the NH₂ adsorbate on Ru(101̄5) precovered with ethylcyclopentadienyl at an areal density of 1.8 nm⁻² (cell cross-section 1.69 nm^2) was studied in rev-vdW-DF2, where its shortest bond from adsorbate N to surface Ru equals 2.09 Å and its N-H bond length within the adsorbate equals 1.02 Å. Within r²SCAN, a Ba atom occupying an Al lattice site (Ba_{Al}) in InAl₃P₄ (indium aluminum phosphide) (P4̄3m) (chemically ordered alloy) is found to have a Bader charge of the Ba atom (defect charge +2) of 1.39 e and a Bader charge of the Ba atom (defect charge -1) of 1.31 e. Within harmonic transition-state theory on rev-vdW-DF2, the reaction CH₃N(CH₂)CH₂CH(CH₃)O* → CH₃NCH₂CH(CH₃)O* + CH₂* on Al/Cu-terminated θ-CuAl₂(101) (remark: this method missed its lab check on barriers) is found to have a log10 of the backward rate constant in s⁻¹ (300 °C, per site at unit coverages) of 0.3. Within LAK on r2SCAN geometries, an O atom (bonded to 2 Ga and 1 Zn; 2.76 Å from the defect) at an O vacancy holding one H (charge +1; as H on metal; the missing O was bonded to 2 Ga and 1 Zn; nearest metals Ga at 1.7 Å, Zn at 2.0 Å, Ga at 2.5 Å, Ga at 2.8 Å and Ga at 3.2 Å) in a-GaZnO (Ga:Zn = 5:1) (remark: such values missed their lab check; a learned potential made the glass) is found to have a quadrupole coupling C_Q of ¹⁷O of 6.47 MHz. Within PBEsol on HSE06 geometries, Be on Ga's site next to In on Ga's site in β-Ga2O3 (C2/m) (charge +1, spin 1, on the Ga site with 4 O at a mean 1.84 Å and the Ga site with 6 O at a mean 2.00 Å, about C1 symmetry) is found to have a net spin on all the Be atoms of -0.01 electrons, a net spin on all the Ga atoms of -0.03 electrons, a net spin on all the In atoms of 0.00 electrons and a net spin on all the O atoms of 2.04 electrons. adsorbed SiCH₃ + adsorbed H → adsorbed CH₄ + adsorbed Si over W(110) was studied in r2SCAN+rVV10//rev-vdW-DF2 (remark: the same calculation in rev-vdW-DF2 missed its lab check; only an estimate, as no saddle converged), where its activation barrier from the separately adsorbed reactants equals 1.69 eV. Within r2SCAN ΔSCF on r2SCAN+rVV10 geometries, a C atom (in a molecule with no bond to the surface; bonded to 2 C; one of 2 alike) of intact adsorbed 3-hexyne on α-Al₂O₃ (0001) (hydroxylated, bridging OH: 15.3 nm⁻²) (θ = 0.73 nm⁻²) is found to have a core-level C 1s binding energy (from the vacuum level of the adsorbate-free surface, calibrated to one measured line) of 289.11 eV. Ni diffusion along the Σ5 (310)[001] symmetric tilt grain boundary in fcc Rh was studied in RPBE (remark: the same calculation in r2SCAN missed its lab check), where its activation energy including any defect formation (along [001]) equals 1.31 eV. Within RPBE on r2SCAN geometries, vacancy-mediated Ti diffusion in Ni₃Si (nickel silicide) (Pm3̄m) (on the Ni sublattice, in a pair with one Ni vacancy) (remark: not checked against measurements) is found to have a solute-vacancy binding energy (positive if they attract) of 0.16 eV. Within r2SCAN with HSE06 band edges, a Mn interstitial defect (Mnᵢ) in zinc-blende GaP (F4̄3m) (at the chemical-potential limit giving the lowest formation energy, Δμ(Mn) = -0.48 eV (elemental reference)) (remark: a lower state may be missing; not checked against measurements) is found to have a formation energy with Fermi level at valence band top (charge +2) of 0.33 eV, a formation energy with Fermi level at valence band top (charge +1) of 1.41 eV, a formation energy with Fermi level at valence band top (charge 0) of 3.05 eV, a formation energy with Fermi level at valence band top (charge -1) of 5.32 eV and a formation energy with Fermi level in mid gap of 2.54 eV. The etch step (*Ge)GeF3 + Cl2(g) → *GeCl + GeClF3(g) (Cl2 breaking the last Ge-Ge back bond; once the site has reacted with 2 F2) on Ge(111) with every top Ge atom bearing a single F (1.25 nm^2 surface supercell) was studied in HSE06-D3(BJ)//r2SCAN+rVV10 (remark: not checked against measurements; an adsorbed atom starts beneath the surface), where its reaction energy (from the separated reactants to the separated products) equals -2.34 eV. Vacancy-mediated Ni diffusion in MoP (molybdenum phosphide) (P6̄m2) (on the P sublattice, in a pair with one P vacancy) was studied in r²SCAN, where its Bader charge of Ni (in the lowest state) equals -0.39 e, its magnetic moment of Ni (in the lowest state) equals 0 μB, its relaxation volume (in the lowest state) equals -5.8 Å³, its shortest Ni-Mo distance (in the lowest state) equals 2.46 Å and its shortest Ni-P distance (in the lowest state) equals 3.11 Å. Within HSE06, Cd on Ga's site next to Mg on Ga's site in wurtzite GaN (P63mc) (charge -1, spin 1/2, about Cs symmetry, nucleus: N with 3 Ga at 1.90 to 1.93 Å and 1 Cd at 2.15 Å, 3.49 Å from the atom with the most spin, mean of 2 alike) is found to have an isotropic ¹⁴N hyperfine coupling a of 2.75 MHz, an axial ¹⁴N hyperfine coupling b (A∥ = a + 2b) of 3.25 MHz, a quadrupole coupling eQVzz/h of ¹⁴N of -0.58 MHz, a field-gradient asymmetry η of 0.77, a net spin on the atom (in its Voronoi cell) of 0.060 electrons and a net s spin on the atom (in its PAW sphere) of 0.002 electrons. Within LAK on r2SCAN geometries, a Zn atom (bonded to 4 O and 1 H; to 5 O without the defect; 2.15 Å from the defect) at an O vacancy holding one H (charge -1; as H on metal; the missing O was bonded to 1 In and 3 Zn; nearest metals Zn at 2.0 Å, Zn at 2.2 Å, In at 2.2 Å, Zn at 2.4 Å and Zn at 3.2 Å) in amorphous multicomponent oxide with In, Ga and Zn cations in a mole ratio of 2:1:3 (remark: such values missed their lab check; a learned potential made the glass; it may ionize in a larger cell; metals trap two of the electrons, and in HSE06 such forms are almost never as stable as charge +1) is found to have a quadrupole coupling C_Q of ⁶⁷Zn of -25.6 MHz. Within binary-encounter-Bethe (BEB) theory on G0W0 levels//ωB97X-D3(BJ), gaseous GeCl4(NHMe2) (name: tetrachloro(dimethylamine)germanium) (remark: not checked against measurements) is found to have a total electron-impact ionization cross section at 100 eV of 24.4 Å², a total electron-impact ionization cross section at 200 eV of 18.9 Å², a total electron-impact ionization cross section at 500 eV of 10.8 Å² and a total electron-impact ionization cross section at 1000 eV of 6.48 Å². (Ca, Hf) co-doped layered hexagonal GaN with 8.33% Ca and 8.33% Hf on the cation sites, layers held flat (wz (0001) in-plane lattice, ε_∥ = 0%, 1 SQS, Ga₄₀Ca₄Hf₄N₄₈) was studied in HSE06 on r2SCAN+rVV10 geometries (remark: this method missed its lab check), where its calculated band gap (counting any defect levels) equals 2.71 eV.